- HfN (hafnium mononitride) (space group No. 225), Na impurity, rich limits set by the pure elements or spontaneous vacancies, ignoring other compounds: PBEsol on r2SCAN geometries (remark: the same calculation in r2SCAN missed its lab check) equilibrium Ea for Hf-vacancy-assisted diffusion from the ground-state site, Hf-rich 6.17 eV, equilibrium activation energy for diffusion by the Hf vacancy mechanism, relative to its most stable site (N-rich limit) 4.27 eV